First-principles data

HSE06 run on V2Mo13 (space group P-1, No. 2), (100)-oriented surface, 10.2 Å thick finished: work function = 3.89 eV
HSE06 run on NbNiAs (space group Pnma, No. 62), (100)-oriented surface, 12.5 Å thick finished: work function = 5.05 eV
vdW-DF2 run on FeCo4, (0001) film, about 8 Å thick ({111} on the underlying cubic axes), with Mn for the outermost Co finished: work function = 4.14 eV
LDA run on Cu3In2 (space group P-3m1, No. 164), (0001)-oriented surface, 16.1 Å thick finished: work function = 4.40 eV
r2SCAN run on Ca4PtAu (space group C2/c), (001) surface, 8.2 Å film finished: work function = 2.91 eV
BEEF-vdW run on Ni2ZrGe2 (space group I4/mmm, No. 139), (100)-oriented surface, 3.8 Å thick finished: work function = 4.55 eV
HSE06 run on ScZrP2 (space group R-3m, No. 166), (11-20)-oriented surface, 7.4 Å thick finished: work function = 3.91 eV
r2SCAN run on Zr2Nb, (100)-oriented film, film thickness ~8 Å finished: work function = 3.27 eV